With PBE0-D3(BJ)//ωB97X-D3(BJ), we obtain for the gas-phase dissociative electron attachment e⁻ + GaMe3(OMe2) → GaMe2(OMe2) + CH3⁻ (remark: not checked against measurements) a thermochemical threshold energy at 0 K of 3.29 eV.

With ωB97M-V//ωB97X-D3(BJ), we obtain for the gas-phase dissociation TeCl(NMe2) → TeCl + NMe2 (remark: not checked against measurements) a bond dissociation energy at 0 K of 1.92 eV.

Calculations on SiHCl on Si-terminated MnP-type RhSi(011), axes b < a < c with r2SCAN+rVV10//rev-vdW-DF2 (remark: the same calculation in rev-vdW-DF2 missed its lab check) yield a formation energy (against SiH4(g), HCl(g) and H2(g)) of -2.03 eV.

Calculations on acetic acid adsorbed on bare In0.5Ga0.5As(110) (coverage 0.69 per nm², intact) with RPBE-D3//r2SCAN+rVV10 (remark: the same calculation in r2SCAN+rVV10 missed its lab check; the alloy is an ordered stand-in) yield an adsorption energy (negative if bound) of -0.69 eV.

With DFT-r2SCAN, we obtain for an O atom (bonded to 2 In, 1 Ga and 1 Zn; 3.38 Å from the defect) at an O vacancy holding one H (charge +1; as H on metal; the missing O was bonded to 3 In; nearest metals In at 2.1 Å, In at 2.2 Å, In at 2.4 Å, In at 3.1 Å and In at 3.2 Å) in a-In–Ga–Zn–O with cation ratio In:Ga:Zn = 4:2:3 (remark: not checked against measurements; a learned potential made the glass; without the cell's charged background, about 0.2 eV higher per unit of positive charge; with the core hole its sign may differ) an initial-state O 1s binding-energy shift (relative to its element's mean in the defect-free film) of -0.07 eV and an initial-state O 1s binding-energy shift (relative to the same atom without the defect) of 0.17 eV.

Calculations on the reaction [Fe(C$_5$H$_7$O$_2$)(H$_2$O)$_4$]²⁺ ⇌ [Fe(C$_5$H$_7$O$_2$)(OH)(H$_2$O)$_3$]⁺ + H⁺ in aqueous solution (ligand, in any protonation state: acetylacetonate) with ωB97M-V/C-PCM//B3LYP-D4 with no outer waters and a literature proton hydration energy (remark: the same calculation in ωB97M-V/SMD missed its lab check) yield a pKa at 25 °C of -6.9.

Calculations on H adatom on a freestanding GaTe monolayer with dielectric-dependent range-separated hybrid r2SCAN (remark: the same atoms are lower as another defect; such values missed their lab check) yield a transition level above valence band (+1/0) of 1.67 eV, a transition level below conduction band (+1/0) of 1.17 eV, a transition level relative to the vacuum level (+1/0) of -4.42 eV, a transition level above valence band (0/-1) of 2.10 eV, a transition level below conduction band (0/-1) of 0.73 eV and a transition level relative to the vacuum level (0/-1) of -3.99 eV.

With optB88-vdW on rev-vdW-DF2 geometries, we obtain for an ordered monolayer of the carboxylic acid C9H18O2 (R-COOH → RCOO* + ½ H2, R = octyl) on adsorbate-free W(110) surface (3.54 molecules per square nanometre, with 1 in the computational cell) (remark: not checked against measurements; a carboxylate has bent over, and binds through its carbon too) a reaction energy per molecule (from the uncoated surface and the gas, negative if favourable) of -3.13 eV.

With RPBE-D3//r2SCAN+rVV10, we obtain for AlCl3 adsorbed on bare NiO(100) (coverage 0.73 per nm², intact) (remark: not checked against measurements; no Hubbard U; counts from the monomer, though the vapour can be largely dimers) an adsorption energy (negative if bound) of -2.58 eV.

Calculations on the 11 O atoms (those within 4 Å of the defect) at an O vacancy (charge 0; the missing O was bonded to 2 In and 2 Zn; nearest metals In at 2.1 Å, In at 2.1 Å, Zn at 2.5 Å, Zn at 2.6 Å and Ga at 3.7 Å) in InGaZnO$_4$ in a low-density amorphous state at 5.24 g/cm³ with DFT-r2SCAN (remark: not checked against measurements; a learned potential made the glass; includes a lasting rearrangement of the glass) yield a mean initial-state O 1s binding-energy shift (relative to the same atoms without the defect) of -0.24 eV.

With RPBE//rev-vdW-DF2, we obtain for scission of surface-bound SiI$_3$CH$_2$CHCH$_2$ into surface-bound CH$_2$CHCH$_2$ and SiI$_3$ on the Co/Si termination of CoSi(100) (remark: a lower path, on which other bonds change too, may exist) an activation barrier from the adsorbed reactant of 1.01 eV and an energy of the transition state relative to the gas-phase reactant of 0.48 eV.

With rev-vdW-DF2//r2SCAN+rVV10, we obtain for an inhibitor layer of (dimethylamino)trimethylsilane (bound by SiMe3(NMe2) → SiC3H9* + C2H6N*) on Mo(110) + (2×1)-O(3-fold hollow) at θ = 1/2 (simulation cell cross-section 1.82 nm²) (remark: r2SCAN+rVV10 missed its lab check on layers' densities and losses; sensitive to the site) a saturation coverage (until sites run out or further molecules gain over 0.6 eV less than the first) of 1.1 molecules per nm².

With scalar-relativistic MP2, we obtain for an isolated pair of neutral Ar and Kr atoms (lowest electronic state found, relative to the separate atoms) (remark: the same calculation in r2SCAN missed its lab check on noble gases' repulsion below 80 eV) an interaction energy (0.9 Å apart) of 200.9 eV, an interaction energy (1 Å apart) of 137.5 eV, an interaction energy (1.1 Å apart) of 94.17 eV, an interaction energy (1.2 Å apart) of 65.66 eV, an interaction energy (1.3 Å apart) of 47.65 eV and an interaction energy (1.4 Å apart) of 36.19 eV.

With transition-state theory on optB88-vdW//r2SCAN+rVV10, we obtain for the reaction BuSH → SH* + C4H9* (BuSH = butanethiol) on H-terminated Ru(0001) with one H atom in every fcc hollow (supercell area 1.01 nm², p$_{gas}$ = 10 Pa) (remark: r2SCAN+rVV10 missed its lab check on sticking probabilities; with estimated vibrations) a log10 of the rate constant of the reaction from the adsorbed state in s⁻¹ (250 °C) of -3.7.

Calculations on bilayer WSe$_2$ on monolayer MoSe$_2$ with the bottom-to-top stacking sequence AbA/BaB/AcA (sites labeled bottom to top, uppercase for anions and lowercase for cations, strained to the same lattice parameter) with HSE06 on r2SCAN+rVV10 geometries (remark: not checked against measurements) yield a share of the conduction band minimum on layer 2 from the bottom of 0.00 % and a share of the conduction band minimum on layer 3 from the bottom of 0.00 %.

With HSE06 (relaxed in HSE06), we obtain for the O-site Cl dopant in amorphous InGaZnO (In/Ga/Zn = 2/2/1) (E$_F$ = CBM, chemical-potential references ½Cl$_2$, ½O$_2$) (remark: a learned potential made the glass; not checked against measurements) a standard deviation over sites of the formation energy (charge +1) of 0.75 eV.